Simulation summary

Mn (I-43m), substitutional Co atom (Co_Mn) (site 1 of 4), 1/29 substitution by r²SCAN (remark: doubtful) => near-Fermi-level density of states (DOS, window half-width ≈ 0.4 eV) 0.817 states/eV per atom, spin polarization ratio near the Fermi energy 3.62 %, net spin magnetisation per cell 25.18 μ_B, highest spin magnetic moment among all atomic sites 3.884 μ_B
Ba2UCoS6 (Fm-3m), neutral missing U atom (V_U), 40-atom host supercell by r²SCAN => near-Fermi-level density of states (DOS, window half-width ≈ 0.4 eV) 0.502 states/eV per atom, spin polarization ratio near the Fermi energy -10.47 %, net spin magnetisation per cell 1.204 μ_B, highest spin magnetic moment among all atomic sites 0.097 μ_B
VWN2 (P3m1), neutral missing W atom (Va_W) (site 3 of 3), 48-atom host supercell by r²SCAN+D3(BJ) => near-Fermi-level density of states (DOS, window half-width ≈ 0.4 eV) 0.345 states/eV per atom
Rh3Pd (P4/mmm) by LDA => near-Fermi-level density of states (DOS, window half-width ≈ 0.4 eV) 1.495 states/eV per atom
IrGe2 (Fm-3m), Ge-site Si (Si_Ge), 1/16 substitution by GAM => near-Fermi-level density of states (DOS, window half-width ≈ 0.4 eV) 0.429 states/eV per atom
Sc5SeS5 (P-1), Sc-site Hf (Hf_Sc) (site 2 of 3), 1/15 substitution by GGA-PBEsol => near-Fermi-level density of states (DOS, window half-width ≈ 0.4 eV) 0.380 states/eV per atom
In5N2As3 (Cm), N-site C (C_N), 1/6 substitution by r²SCAN+SOC => near-Fermi-level density of states (DOS, window half-width ≈ 0.4 eV) 0.160 states/eV per atom
Pd8Au3 (C2/m), Ag substituting for Au (next to 12 Pd), 1 in 9 by GAM => near-Fermi-level density of states (DOS, window half-width ≈ 0.4 eV) 1.452 states/eV per atom
C15 TiCo2 by SCAN+rVV10 => near-Fermi-level density of states (DOS, window half-width ≈ 0.4 eV) 1.283 states/eV per atom
hP12-WB2 (P63/mmc), Ni substituting for W, 1 in 16 by r²SCAN => near-Fermi-level density of states (DOS, window half-width ≈ 0.4 eV) 0.255 states/eV per atom
Co2AuSi4 (R-3m), Si-site As (As_Si) (10-fold site), 1/16 substitution by MS2 => near-Fermi-level density of states (DOS, window half-width ≈ 0.4 eV) 0.366 states/eV per atom
Ti4AuN3 (P63/mmc), Cl substituting for N (site 1 of 2), 4.17% Cl by r²SCAN => near-Fermi-level density of states (DOS, window half-width ≈ 0.4 eV) 0.455 states/eV per atom
IrPd3Al4 (R3), Al-site Si (Si_Al) (next to 6 Al, 2 Ir and 5 Pd), 1/16 substitution by OFR2 => near-Fermi-level density of states (DOS, window half-width ≈ 0.4 eV) 0.360 states/eV per atom
MgGa3 (I4/mmm) by BEEF-vdW => near-Fermi-level density of states (DOS, window half-width ≈ 0.4 eV) 0.360 states/eV per atom
hexagonal Pd2Ge by GGA-PBEsol => near-Fermi-level density of states (DOS, window half-width ≈ 0.4 eV) 0.238 states/eV per atom, Voigt–Reuss–Hill shear modulus 37.98 GPa, Young's modulus E in the Hill approximation 106.3 GPa, c11 243.3 GPa, c12 154.5 GPa, c13 173.5 GPa
UMoB4 (Cmmm), U-site Hf (Hf_U), 1/4 substitution by GGA-PBEsol => near-Fermi-level density of states (DOS, window half-width ≈ 0.4 eV) 0.690 states/eV per atom, highest spin magnetic moment among all atomic sites 0.000 μ_B
MnRu2As (P4/mmm), neutral Mn antisite on the Ru site (Mn_Ru), 32-atom host supercell by r²SCAN+rVV10 => near-Fermi-level density of states (DOS, window half-width ≈ 0.4 eV) 0.557 states/eV per atom, spin polarization ratio near the Fermi energy 52.11 %, net spin magnetisation per cell 34.33 μ_B, highest spin magnetic moment among all atomic sites 3.714 μ_B
Pt4NiCo5 (Cmmm) by GGA-PBEsol => near-Fermi-level density of states (DOS, window half-width ≈ 0.4 eV) 1.175 states/eV per atom, spin polarization ratio near the Fermi energy -55.85 %, Voigt–Reuss–Hill shear modulus 122.3 GPa, Young's modulus E in the Hill approximation 315.2 GPa, maximum zone-centre vibrational frequency of the computational cell 250.4 cm⁻¹, highest spin magnetic moment among all atomic sites 1.844 μ_B
Fe5Co3Pt8 (Pm) by EV93 => near-Fermi-level density of states (DOS, window half-width ≈ 0.4 eV) 0.748 states/eV per atom, spin polarization ratio near the Fermi energy -52.87 %, highest spin magnetic moment among all atomic sites 3.137 μ_B
Y2ZnAl (P4/mmm), neutral H interstitial defect (H_i), 32-atom host supercell by r²SCAN+SOC => near-Fermi-level density of states (DOS, window half-width ≈ 0.4 eV) 0.520 states/eV per atom
MgZr2Al (I4/mmm) by r²SCAN => near-Fermi-level density of states (DOS, window half-width ≈ 0.4 eV) 0.816 states/eV per atom
Pt3Al (P4/mbm), Ga substituting for Pt (site 2 of 3), 1 in 24 by r²SCAN => near-Fermi-level density of states (DOS, window half-width ≈ 0.4 eV) 0.416 states/eV per atom
Zr5AgSn3 (P6_3/mcm) by r²SCAN+SOC => near-Fermi-level density of states (DOS, window half-width ≈ 0.4 eV) 0.674 states/eV per atom
SrCaZn2Si2 (P-3m1), neutral Zn-on-Si antisite, 24-atom cell by GGA-PBEsol => near-Fermi-level density of states (DOS, window half-width ≈ 0.4 eV) 0.355 states/eV per atom
PdPtGe (P4/nmm) by vdW-DF-C09 => near-Fermi-level density of states (DOS, window half-width ≈ 0.4 eV) 0.194 states/eV per atom
YScAl4 (F-43m), Sc-site Mg (Mg_Sc), 1/8 substitution by HISS => near-Fermi-level density of states (DOS, window half-width ≈ 0.4 eV) 0.411 states/eV per atom
Ti3Pd5 (P4/mmm) by HISS => near-Fermi-level density of states (DOS, window half-width ≈ 0.4 eV) 0.447 states/eV per atom
Ti2SiSb3 (P-4m2) by r²SCAN => near-Fermi-level density of states (DOS, window half-width ≈ 0.4 eV) 0.376 states/eV per atom
Al (I4/mmm), substitutional Ru atom (Ru_Al), 3.12% Ru doping by GGA-PBEsol => near-Fermi-level density of states (DOS, window half-width ≈ 0.4 eV) 0.387 states/eV per atom
Y2RuPt3Ga4 (P-4m2), neutral Ru-on-Pt antisite (5-fold site), 40-atom cell by HSE => near-Fermi-level density of states (DOS, window half-width ≈ 0.4 eV) 0.396 states/eV per atom
TaRe3S4Te4 (R3m), S-site Sb (Sb_S) (next to 3 Re), 1/16 substitution by mBEEF => near-Fermi-level density of states (DOS, window half-width ≈ 0.4 eV) 0.381 states/eV per atom
ordered Hf0.2Ti0.8S2 (P-3m1), neutral missing S atom (V_S) (site 5 of 5), 45-atom host supercell by rVV10 => near-Fermi-level density of states (DOS, window half-width ≈ 0.4 eV) 0.378 states/eV per atom